Computed values

With GGA-PBEsol, we obtain for Ca4RbCs3As2Sb2 in I4mm, No. 107 a CBM effective mass of 0.22 m_e.